Calculated properties

We ran r²SCAN on In2Ni3Ge [P6/mmm, no. 191] and found that its G is 53 GPa and its modulus of elasticity is 139 GPa.
When Cd14SnTe16 [I-42m] is calculated with r2SCAN+rVV10, the volume is 34.8 Å³ per atom.
When Be4ZnO5 [Imm2, no. 44] is calculated with r²SCAN, the net magnetic moment μ is 0.00 μB per atom.
We ran a fit to the RPA's screening (on r2SCAN's bands) on Si2BC2P [Cmc21, no. 36] and found that its inverse screening length is 1.43 Å⁻¹.
When HgAgPd4Y [I-4m2, no. 119] is calculated with r²SCAN, the net magnetic moment μ is 0.00 μB per atom.
When Ta4Al4NdSr7O24 [P-43m, no. 215] is calculated with r²SCAN, the volume is 11.8 Å³ per atom.
We ran r²SCAN on GeSi3C4 [I-42m, no. 121] and found that its mass per unit volume is 3.97 g/cm³, its energy relative to competing phases is 94 meV per atom and its cohesive energy (E_coh) is 6.17 eV atom⁻¹.
When GdSb12As10PTe36 [Cm, no. 8] is calculated with HSE, the calculated Eg is 0.60 eV.